Simulation summary

crystal & symmetry & system & functional & remark & result \\
\hline
HfTi2O6 & C222 & on the lattice of GeTi2O6 & GGA-PBE & - & lowest zone-center optical phonon frequency (negative if imaginary) -142.1 cm⁻¹; direction-averaged optical dielectric constant 3.288 \\
WMoS$_3$Se & P3m1, #156 & +3% biaxial strain in the (0001) plane & PBE+D3(BJ) & doubtful & direction-averaged optical dielectric constant 13.07; mean long-wavelength refractive index 3.615 \\
MnCd$_3$O$_4$ & Pm$\bar{3}$m, #221 & - & GGA-PBEsol & not the ground state & total density of states (TDOS) at E$_F$ 0.114 states/eV per atom; DOS spin polarization near E$_F$ 85.26 %; largest local magnetic moment (spin contribution) 4.939 μ_B \\
L21 Ni$_2$MnGa & - & +0.75% uniaxial strain along [111] & SevenNet-0 (machine-learned potential) & - & volume per atom 12.2 Å³/atom \\
In$_3$Ag$_5$O$_4$ & C2/m, #12 & on the lattice of In3Na5O4 & GGA-PBE & - & mean nearest-neighbour (NN) spacing 2.275 Å; mean distance between the Ag site and its first-shell neighbors 2.296 Å \\
CuY$_3$S$_3$TeSe & P$\bar{6}$, #174 & - & rSCAN & doubtful: it includes the strain energy of another functional's geometry & heat of formation -1.47 eV per atom \\
rhombohedral KNbO$_3$ & R3m, #160 & at 4 GPa & GW (G0W0@PBE) & - & calculated minimum vertical band gap 4.037 eV \\
Al$_3$As$_2$Sb & P3m1, #156 & -0.75% uniaxial strain along [0001] & GGA-PBEsol & - & volume per atom 24.9 Å³/atom \\